Computed values

Within HSE, InGa₃As₃Sb (Pm) is found to have a calculated energy gap between occupied and unoccupied states of 0.072 eV.
P replacing S in Rb₃KS₂ (P4̄m2) (substitution level 1/8) was studied in SCAN0, where its calculated energy gap between occupied and unoccupied states equals 2.413 eV and its net spin magnetic moment per cell equals 1 μ_B.
Within HSE, Ir replacing Mg in cubic Mg₂Si (substitution level 1/32) (remark: doubtful: a hybrid seldom loses a moment, so this one has probably kept a false state from its start) is found to have a calculated energy gap between occupied and unoccupied states of 0.000 eV, a net spin magnetic moment per cell of 0.000 μ_B and a largest local spin magnetic moment μ_spin of 0.000 μ_B.
Au replacing Mo in tetragonal BaMoO₄ (substitution level 1/4) was studied in HSE, where its calculated energy gap between occupied and unoccupied states equals 1.793 eV, its net spin magnetic moment per cell equals 3 μ_B and its largest local spin magnetic moment μ_spin equals 0.757 μ_B.
Within HSE, Li replacing Mg (4-fold site) in Mg₃Nb₆O₁₁ (P3̄m1) (substitution level 1/9) is found to have a calculated energy gap between occupied and unoccupied states of 0.000 eV.
Hg4SSe3 (Pmm2) was studied in optB88-vdW, where its calculated energy gap between occupied and unoccupied states equals 0.000 eV.
Si replacing Sb in La₃SbO₃ (P1̄) (substitution level 1/4) was studied in HSE12s, where its calculated energy gap between occupied and unoccupied states equals 0.000 eV.
Within GGA-PBEsol, As substituting for Se (site 4 of 4) in Mg3Pb4S3Se4 (Cm) (1 in 12) (remark: doubtful: the moment doesn't fit the electron count, so bands are partly filled on this k-mesh) is found to have a calculated energy gap between occupied and unoccupied states of 0.000 eV.
Re replacing Si in wurtzite-stannite MgCu₂SiS₄ (substitution level 1/4) was studied in GGA-PBEsol, where its calculated energy gap between occupied and unoccupied states equals 0.000 eV.
Within DD-PBE0, Ag replacing Zr in ZrS₃ (P2₁/m) (x_Ag = 12.5%) is found to have a calculated energy gap between occupied and unoccupied states of 0.628 eV, a net spin magnetic moment per cell of 1 μ_B and a largest local spin magnetic moment μ_spin of 0.162 μ_B.
A neutral As-on-Ga antisite (site 3 of 6) in Ga6AlAs6Sb (R3m) (42-atom cell) was studied in OFR2, where its calculated energy gap between occupied and unoccupied states equals 0.000 eV.
Within HSE, Tl substituting for Hg (site 2 of 2) in Hg2SnSiAs4 (I-4) (1 in 8) is found to have a calculated energy gap between occupied and unoccupied states of 0.000 eV.